Computed values

r2SCAN gives AgCd (space group Pm-3m) a bulk modulus B of 88 GPa.
r2SCAN+rVV10 predicts that Sr3AlSb3 (space group Cmce) has a bulk modulus B of 39 GPa. When it is measured, the bulk modulus is 34.2 GPa (speed of sound).
r2SCAN predicts that Ba2In (space group Pnma) has a bulk modulus B of 14 GPa.
r2SCAN predicts that V2SiO4 (space group Pnma) has a bulk modulus B of 144 GPa.